tetragonal LaMg4Si3 (P4/mmm, no. 123), neutral Si vacancy defect (9-fold site), vs. pure elements, 32 atoms/cell by MACE-MPA-0 (machine-learned potential) -> formation enthalpy 1.4 eV
B1 barium selenide, neutral native Se interstitial, 32-atom supercell, Ba-rich conditions by MACE-MPA-0+D3(BJ) (machine-learned potential) -> formation enthalpy 5.5 eV
HInO2 (Pmn21), neutral H vacancy, 32-atom cell, from the pure elements by DFT (PBE) -> formation enthalpy 2.8 eV
trigonal cadmium telluride (P3m1, no. 156), neutral Cd vacancy defect, 36-atom supercell, Cd-rich conditions by PET-OMat-S (machine-learned potential) -> formation enthalpy 2.1 eV
orthorhombic ordered Hf0.5Zr0.5MoSi (Pmc21, no. 26), neutral O interstitial defect, vs. pure elements, 24 atoms/cell by vdW-DF-cx (remark: doubtful: it includes the strain energy of another functional's geometry) -> formation enthalpy -2.8 eV
orthorhombic NbWMo2 (Cmm2, no. 35), neutral Mo vacancy defect (14-fold site), vs. pure elements, 36 atoms/cell by MACE-MPA-0 (machine-learned potential) -> formation enthalpy 3.5 eV
spinel cobalt(II,III) oxide, neutral B interstitial defect, 28-atom supercell, Co-rich conditions by DFT (PBE) (remark: doubtful) -> formation enthalpy 2.0 eV
monoclinic ordered RbLiSe0.5S0.5 (P21/m, no. 11), neutral Se vacancy defect, vs. pure elements, 24 atoms/cell by MS2 (remark: doubtful: it includes the strain energy of another functional's geometry) -> formation enthalpy 4.6 eV
trigonal PtSSe (P3m1, no. 156), neutral Se vacancy defect (site 2 of 2), vs. pure elements, 24 atoms/cell by DFT (PBE) (remark: doubtful: it includes the strain energy of another functional's geometry) -> formation enthalpy 1.4 eV
tetragonal CaNi2Si2 (I4/mmm, no. 139), neutral Ni vacancy defect, vs. pure elements, 25 atoms/cell by SevenNet-0 (machine-learned potential) -> formation enthalpy 1.2 eV
tetragonal magnesium fluoride, neutral native F interstitial, 24-atom supercell at -2.4% equibiaxial strain parallel to (001), Mg-rich growth conditions by DFT (PBEsol) -> formation enthalpy 6.8 eV
monoclinic Hf4ZrCN4 (Cm, no. 8), neutral N vacancy defect (site 1 of 4), vs. pure elements, 30 atoms/cell by PET-OMat-S (machine-learned potential) -> formation enthalpy 3.4 eV